Computed values

| Formula | Symmetry | Case | Functional | Remark | Electron band mass [mₑ] | measured |
|---|---|---|---|---|---|---|
| SrPbBiTaO6 | Cm | 1 + 1 superlattice | DFT-PBEsol | - | 0.82 | - |
| In3GaTe2S2 | P3m1 | - | PBE+D3(BJ) | - | 0.09 | - |
| Hf2SiGeO8 | I-4 | - | DFT-PBEsol | - | 1.20 | - |
| Cd2MgZnO4 | P-4m2 | 1 + 1 superlattice | mBJ | - | 0.34 | - |
| BaCaNCl | R3m, #160 | - | r²SCAN+rVV10 | - | 0.64 | - |
| PtAs2 | C2/c | - | GLLB-SC | doubtful: the k-points may have missed a band edge, or a crossing of bands | 0.27 | - |
| MgCdZn$_2$S$_4$ | P3m1, #156 | superlattice with 2/2 periodicity | DFT (LDA) | - | 0.17 | - |
| Pb$_2$HfTiN$_4$ | Cm, #8 | superlattice with 1/1 periodicity | DFT-PBE | - | 0.44 | - |
| Na2O | Pn-3m | - | DFT-PBEsol | - | 0.23 | - |
| beta-gallium nitride | - | - | PBEsol+D3(BJ) | - | 0.16 | electron mass 0.15 m_e (zincblende) |
| KNaLi2Cl2I2 | R3m | 1 + 1 superlattice | PW91 | - | 0.40 | - |
| KLiTe | P4/nmm, #129 | - | DFT (LDA) | - | 0.23 | - |
| Fe2TeSeS2 | Pm | 1 + 1 superlattice | DFT-PBE | doubtful: the gap is so narrow that the bands may be inverted | 1.77 | - |
| TaNbO$_4$F$_2$ | Pmmm, #47 | superlattice with 3/3 periodicity | DFT-PBEsol | - | 0.57 | - |
| In2IBr | C2/m | 2 + 2 superlattice | DFT-PBE | - | 0.21 | - |
| Ba$_2$ZrTiO$_6$ | P4/mmm, #123 | superlattice with 2/2 periodicity | DFT-PBEsol | - | 0.66 | - |
| LaLuY$_2$O$_6$ | P3m1, #156 | superlattice with 1/1 periodicity | DFT-PBEsol | doubtful | 1.66 | - |
| MoTeSe | P6$_3$mc, #186 | - | DFT-PBE | - | 0.55 | - |
| SrSe$_2$ | I4/mmm, #139 | - | DFT (r2SCAN) | - | 0.49 | - |
| Li$_2$SrTaNbO$_7$ | P4/mmm, #123 | superlattice with 2/2 periodicity | DFT-PBE | - | 0.43 | - |
| MgCdTe$_2$ | P$\bar{4}$m2, #115 | - | mBJ | - | 0.20 | - |
| Sc$_2$AlInN$_4$ | Pmma, #51 | superlattice with 2/2 periodicity | DFT-PBEsol | - | 0.55 | - |
| Zn4Se2TeS | Pm | 2 + 2 superlattice | optB88-vdW | - | 0.09 | - |
| PbHgSe$_2$ | P3m1, #156 | - | DFT-PBEsol | - | 0.12 | - |
| InGaN$_2$ | Cm, #8 | - | DFT-PBE | - | 0.05 | - |
| ScInN2 | P3m1 | 3 + 3 superlattice | DFT (r2SCAN) | - | 0.21 | - |
| arsenic sulfoiodide (AsSI) | Pnma, #62 | - | r²SCAN+D3(BJ) | - | 0.27 | - |
| SnPbSTe | Pm, #6 | superlattice with 1/1 periodicity | DFT-PBEsol | - | 0.41 | - |
| K$_2$PtSeS | Pmmm, #47 | superlattice with 1/1 periodicity | DFT (LDA) | - | 0.55 | - |
| Cd3STe2 | Imm2 | - | DFT-PBEsol | - | 0.06 | - |
| wurtzite aluminum nitride | P6$_3$mc, #186 | - | DFT-PBE | - | 0.29 | - |
| cubic cesium tin chloride | - | - | DFT-PBEsol | - | 0.13 | - |